| compound | system | theory | remark | result |
|---|---|---|---|---|
| amorphous In-Ga-O with In:Ga = 1:5 | O atom (bonded to 1 In and 2 Ga at 1.84 to 2.17 Å), defect-free, quenched sample 5 | LAK on r2SCAN geometries | such values missed their lab check; a learned potential made the glass | NQCC C_Q for ¹⁷O 4.38 MHz |
| amorphous In-Ga-O with In:Ga = 2:1 | O atom (bonded to 1 In and 2 Ga at 1.80 to 2.13 Å), defect-free, quenched sample 6 | LAK on r2SCAN geometries | such values missed their lab check; a learned potential made the glass | NQCC C_Q for ¹⁷O 5.60 MHz |
| amorphous In-Ga-Zn oxide (In:Ga:Zn = 3:1:1) | O atom (bonded to 3 In and 1 Zn at 2.16 to 2.22 Å), defect-free, quenched sample 5 | LAK on r2SCAN geometries | such values missed their lab check; a learned potential made the glass | NQCC C_Q for ¹⁷O -2.72 MHz |
| amorphous In-Ga-O with In:Ga = 1:1 | O atom (bonded to 2 In and 1 Ga; 3.93 Å from the defect) at an O vacancy (charge +2; the missing O was bonded to 1 In and 2 Ga; nearest metals Ga at 1.8 Å, Ga at 2.3 Å, In at 2.5 Å, In at 3.1 Å and In at 3.4 Å) | LAK on r2SCAN geometries | such values missed their lab check; a learned potential made the glass | NQCC C_Q for ¹⁷O 5.21 MHz |
| amorphous mixed oxide of indium, gallium and zinc in the atomic proportions 1:1:4 | O atom (bonded to 1 In and 3 Zn; 3.65 Å from the defect) at interstitial H (charge -1; as a hydroxyl; nearest metals Zn at 2.5 Å, In at 2.6 Å, Zn at 2.9 Å, In at 2.9 Å and Zn at 3.4 Å) | HSE06 on r2SCAN geometries | such values missed their lab check; a learned potential made the glass; metals trap two of the electrons, and in HSE06 such forms are almost never as stable as charge +1; includes a lasting rearrangement of the glass | NQCC C_Q for ¹⁷O 1.47 MHz |
| amorphous In-Zn-O with In:Zn = 1:5 | O atom (bonded to 2 In and 1 Zn at 1.86 to 2.17 Å), defect-free, quenched sample 6 | LAK on r2SCAN geometries | such values missed their lab check; a learned potential made the glass | NQCC C_Q for ¹⁷O 4.60 MHz |
| amorphous In-Zn oxide (In:Zn = 1:1) | O atom (bonded to 2 In and 2 Zn; 2.43 Å from the defect) at an O vacancy (charge +2; the missing O was bonded to 2 In and 2 Zn; nearest metals In at 2.1 Å, In at 2.2 Å, Zn at 2.4 Å, Zn at 2.7 Å and Zn at 3.3 Å) | LAK on r2SCAN geometries | such values missed their lab check; a learned potential made the glass | NQCC C_Q for ¹⁷O 2.13 MHz |
| amorphous Ga-Zn-O with Ga:Zn = 1:5 | O atom (bonded to 4 Zn; 3.75 Å from the defect) at interstitial H (charge -1; as H on metal; nearest metals Zn at 1.8 Å, Zn at 1.8 Å, Zn at 2.6 Å, Zn at 2.8 Å and Zn at 2.8 Å) | HSE06 on r2SCAN geometries | such values missed their lab check; a learned potential made the glass; usually not the lowest form at this charge; the sign means little, as η is near 1 | NQCC C_Q for ¹⁷O 1.26 MHz |
| amorphous mixed oxide of indium, gallium and zinc in the atomic proportions 5:1:3 | O atom (bonded to 1 In, 1 Ga and 1 Zn; to 2 In, 1 Ga and 1 Zn without the defect; 2.83 Å from the defect) at interstitial H (charge -1; as a hydroxyl; nearest metals Zn at 2.3 Å, In at 2.6 Å, Ga at 2.8 Å, In at 2.9 Å and Zn at 3.0 Å) | r²SCAN | such values missed their lab check; a learned potential made the glass; it may ionize in a larger cell; metals trap two of the electrons, and in HSE06 such forms are almost never as stable as charge +1 | NQCC C_Q for ¹⁷O 5.25 MHz; quadrupolar asymmetry parameter ηQ 0.07 |
| amorphous mixed oxide of indium, gallium and zinc in the atomic proportions 10:1:1 | O atom (bonded to 3 In and 1 Zn; 2.64 Å from the defect) at interstitial H (charge -1; as H on metal; nearest metals In at 1.8 Å, Zn at 2.2 Å, In at 2.8 Å, In at 3.2 Å and In at 3.2 Å) | LAK on r2SCAN geometries | such values missed their lab check; a learned potential made the glass; usually not the lowest form at this charge; includes a lasting rearrangement of the glass | NQCC C_Q for ¹⁷O 1.79 MHz |
| amorphous Ga-Zn-O with Ga:Zn = 1:1 | O atom (bonded to 2 Ga and 1 Zn at 1.81 to 1.95 Å) (the lower in coupling of 2 such), defect-free, quenched sample 4 | r2SCAN with semicore states | such values missed their lab check; a learned potential made the glass; the sign means little, as η is near 1 | NQCC C_Q for ¹⁷O -4.48 MHz |
| amorphous In-Ga-O with In:Ga = 1:2 | O atom (bonded to 1 In and 2 Ga at 1.80 to 2.14 Å), defect-free, quenched sample 7 | r2SCAN with semicore states | such values missed their lab check; a learned potential made the glass | NQCC C_Q for ¹⁷O 4.35 MHz |
| amorphous In-Ga-Zn oxide (In:Ga:Zn = 1:4:1) | O atom (bonded to 1 In and 2 Ga; 3.31 Å from the defect) at an O vacancy (charge 0; the missing O was bonded to 3 Ga; nearest metals Ga at 1.4 Å, Ga at 1.7 Å, Ga at 2.4 Å, Ga at 3.5 Å and In at 3.6 Å) | HSE06 on r2SCAN geometries | such values missed their lab check; a learned potential made the glass | NQCC C_Q for ¹⁷O 5.63 MHz |
| InGaZnO₄ (amorphous, quench rate = 3 K/ps) | O atom (bonded to 2 In, 1 Ga and 1 Zn at 1.86 to 2.30 Å), defect-free, quenched sample 6 | LAK on r2SCAN geometries | such values missed their lab check; a learned potential made the glass | NQCC C_Q for ¹⁷O -2.96 MHz |
| amorphous In-Zn oxide (In:Zn = 1:2) | O atom (bonded to 2 In and 1 Zn; 3.36 Å from the defect) at interstitial H (charge +1; as a hydroxyl; nearest metals Zn at 2.3 Å, Zn at 2.5 Å, In at 2.7 Å, In at 2.7 Å and In at 2.7 Å) | LAK on r2SCAN geometries | such values missed their lab check; a learned potential made the glass | NQCC C_Q for ¹⁷O 2.60 MHz |
| amorphous In-Zn-O with In:Zn = 2:1 | O atom (bonded to 2 In and 1 Zn; to 3 In and 1 Zn without the defect; 1.91 Å from the defect) at interstitial H (charge -1; as a hydroxyl; nearest metals Zn at 2.4 Å, In at 2.5 Å, Zn at 2.6 Å, In at 2.8 Å and In at 3.1 Å) | LAK on r2SCAN geometries | such values missed their lab check; a learned potential made the glass; metals trap two of the electrons, and in HSE06 such forms are almost never as stable as charge +1; includes a lasting rearrangement of the glass | NQCC C_Q for ¹⁷O 2.29 MHz |
| amorphous In-Zn-O with In:Zn = 1:3 | O atom (bonded to 2 In and 2 Zn at 1.89 to 2.43 Å), defect-free, quenched sample 7 | LAK on r2SCAN geometries | such values missed their lab check; a learned potential made the glass | NQCC C_Q for ¹⁷O 3.25 MHz |
| amorphous mixed oxide of indium, gallium and zinc in the atomic proportions 3:2:1 | O atom (bonded to 1 In and 2 Ga at 1.83 to 2.17 Å), defect-free, quenched sample 8 | r2SCAN with semicore states | such values missed their lab check; a learned potential made the glass | NQCC C_Q for ¹⁷O 4.90 MHz |
| amorphous Ga-Zn-O with Ga:Zn = 5:1 | O atom (neighbours Ga at 1.83 Å (which has 4 O), Ga at 1.94 Å (5 O), Ga at 1.96 Å (4 O); 2.61 Å from the defect) at an O vacancy holding two H (charge 0; as two H on metals; the missing O was bonded to 3 Ga; nearest metals Ga at 1.8 Å, Ga at 2.1 Å, Ga at 2.2 Å, Ga at 3.1 Å and Zn at 3.4 Å) | r²SCAN | such values missed their lab check; a learned potential made the glass | NQCC C_Q for ¹⁷O 5.68 MHz; quadrupolar asymmetry parameter ηQ 0.52 |
| amorphous Ga2O3 | O atom (bonded to 3 Ga; 3.13 Å from the defect) at interstitial H (charge +1; as a hydroxyl; nearest metals Ga at 2.4 Å, Ga at 2.4 Å, Ga at 2.8 Å, Ga at 3.0 Å and Ga at 3.3 Å) | r²SCAN | such values missed their lab check; a learned potential made the glass | NQCC C_Q for ¹⁷O 5.74 MHz; quadrupolar asymmetry parameter ηQ 0.41 |
| amorphous mixed oxide of indium, gallium and zinc in the atomic proportions 5:1:6 | O atom (bonded to 1 In, 1 Ga and 2 Zn; 2.88 Å from the defect) at interstitial H (charge -1; as a hydroxyl; nearest metals Zn at 2.3 Å, In at 2.5 Å, Ga at 2.8 Å, In at 3.0 Å and Zn at 3.2 Å) | LAK on r2SCAN geometries | such values missed their lab check; a learned potential made the glass; it may ionize in a larger cell; metals trap two of the electrons, and in HSE06 such forms are almost never as stable as charge +1; includes a lasting rearrangement of the glass | NQCC C_Q for ¹⁷O -1.97 MHz |
| amorphous In-Zn-O with In:Zn = 5:1 | O atom (bonded to 2 In and 1 Zn; 2.63 Å from the defect) at an O vacancy holding one H (charge +1; as H on metal; the missing O was bonded to 3 In; nearest metals In at 2.0 Å, In at 2.0 Å, In at 2.2 Å, Zn at 3.3 Å and In at 3.6 Å) | LAK on r2SCAN geometries | such values missed their lab check; a learned potential made the glass | NQCC C_Q for ¹⁷O 4.17 MHz |
| amorphous In-Ga-O with In:Ga = 3:1 | O atom (bonded to 2 In and 2 Ga; 2.70 Å from the defect) at interstitial H (charge -1; as H on metal; nearest metals Ga at 1.6 Å, Ga at 2.9 Å, In at 2.9 Å, In at 3.0 Å and Ga at 3.2 Å) | r²SCAN | such values missed their lab check; a learned potential made the glass; usually not the lowest form at this charge | NQCC C_Q for ¹⁷O -2.91 MHz; quadrupolar asymmetry parameter ηQ 0.76 |
| amorphous mixed oxide of indium, gallium and zinc in the atomic proportions 1:2:1 | O atom (bonded to 2 In, 1 Ga and 1 Zn; to 1 In, 1 Ga and 1 Zn without the defect; 2.58 Å from the defect) at an O vacancy with two H 2.2 and 4.7 Å away (charge +2; as one H on metal and a hydroxyl; the missing O was bonded to 2 In, 1 Ga and 1 Zn; the metals nearest to the vacant site are Zn at 2.0 Å, Ga at 2.1 Å, In at 2.5 Å, In at 2.9 Å and Ga at 3.2 Å) | r²SCAN | such values missed their lab check; a learned potential made the glass | NQCC C_Q for ¹⁷O 1.75 MHz; quadrupolar asymmetry parameter ηQ 0.82 |
| amorphous In-Ga-Zn oxide (In:Ga:Zn = 2:1:2) | O atom (bonded to 2 In and 1 Zn at 1.98 to 2.09 Å), defect-free, quenched sample 7 | LAK on r2SCAN geometries | such values missed their lab check; a learned potential made the glass | NQCC C_Q for ¹⁷O 4.01 MHz |
| amorphous mixed oxide of indium, gallium and zinc in the atomic proportions 4:1:1 | O atom (bonded to 3 In, 1 Ga and 1 Zn; to 3 In and 1 Ga without the defect; 2.82 Å from the defect) at an O vacancy holding one H (charge -1; as H on metal; the missing O was bonded to 3 In and 1 Zn; nearest metals In at 1.9 Å, Zn at 2.2 Å, In at 2.3 Å, In at 2.5 Å and Ga at 3.2 Å) | LAK on r2SCAN geometries | such values missed their lab check; a learned potential made the glass; it may ionize in a larger cell; metals trap two of the electrons, and in HSE06 such forms are almost never as stable as charge +1 | NQCC C_Q for ¹⁷O -1.80 MHz |
| amorphous Ga-Zn-O with Ga:Zn = 2:1 | O atom (bonded to 2 Ga and 1 Zn; 3.00 Å from the defect) at interstitial H (charge -1; as H on metal; nearest metals Ga at 1.6 Å, Zn at 2.1 Å, Ga at 2.3 Å, Ga at 2.9 Å and Ga at 3.1 Å) | r²SCAN | such values missed their lab check; a learned potential made the glass; usually not the lowest form at this charge; includes a lasting rearrangement of the glass | NQCC C_Q for ¹⁷O 4.43 MHz; quadrupolar asymmetry parameter ηQ 0.29 |
| amorphous Ga-Zn-O with Ga:Zn = 1:2 | O atom (bonded to 1 Ga and 2 Zn; 3.56 Å from the defect) at interstitial H (charge +1; as a hydroxyl; nearest metals Zn at 2.3 Å, Zn at 2.5 Å, Ga at 2.6 Å, Zn at 2.8 Å and Zn at 2.9 Å) | HSE06 on r2SCAN geometries | such values missed their lab check; a learned potential made the glass | NQCC C_Q for ¹⁷O 4.91 MHz |
| amorphous In-Ga-Zn oxide (In:Ga:Zn = 2:1:3) | O atom (bonded to 1 In and 3 Zn at 1.95 to 2.11 Å), defect-free, quenched sample 6 | r2SCAN with semicore states | such values missed their lab check; a learned potential made the glass; the sign means little, as η is near 1 | NQCC C_Q for ¹⁷O -2.37 MHz |
| amorphous In-Ga-Zn oxide (In:Ga:Zn = 2:3:1) | O atom (bonded to 1 In and 2 Ga; 3.58 Å from the defect) at interstitial H (charge -1; as H on metal; nearest metals Ga at 1.6 Å, Ga at 2.3 Å, Ga at 2.5 Å, Ga at 2.7 Å and Ga at 3.0 Å) | HSE06 on r2SCAN geometries | such values missed their lab check; a learned potential made the glass; usually not the lowest form at this charge | NQCC C_Q for ¹⁷O 5.43 MHz |
| amorphous mixed oxide of indium, gallium and zinc in the atomic proportions 1:3:6 | O atom (bonded to 4 Zn at 1.87 to 2.10 Å), defect-free, quenched sample 8 | r2SCAN with semicore states | such values missed their lab check; a learned potential made the glass; the sign means little, as η is near 1 | NQCC C_Q for ¹⁷O -2.37 MHz |